| Formula | Case | Functional | Remark | Energy to desorb the etch product [eV] |
|---|---|---|---|---|
| β-ZrF4(-111) surface | reaction Zr(acac)3* + F* → Zr vacancy + ZrF(acac)3(g) at a top Zr atom (originally bonded to 6 F), 1.80 nm² cell | RPBE//r2SCAN+rVV10 | not checked against measurements | -0.52 |
| SnF4(001) surface | reaction Sn(CH3)* + 3 F* → Sn vacancy + SnF3(CH3)(g) at a top Sn atom (originally bonded to 6 F), 1.65 nm² cell | ωB97M-V//r2SCAN+rVV10 | not checked against measurements | 4.47 |
| F-covered amorphous HfO2 (6.7 F atoms/nm²) | reaction Hf(NMe2)2* + 2 F* → Hf vacancy + HfF2(NMe2)2(g) at a top Hf atom (originally bonded to 5 F and 1 O), 1.19 nm² cell | rev-vdW-DF2//r2SCAN+rVV10 | not checked against measurements; one patch of a glass that a learned potential made; the surface is metastable, as it has a lower form | 4.08 |
| amorphous Al2O3 at zero adsorbate coverage | reaction Al(HCOO)3* + 3 H* (on O) → Al vacancy holding 3 H + Al(HCOO)3(g) at a top Al atom (originally bonded to 3 O), 1.11 nm² cell | r2SCAN+rVV10 | not checked against measurements; one patch of a glass that a learned potential made | 4.19 |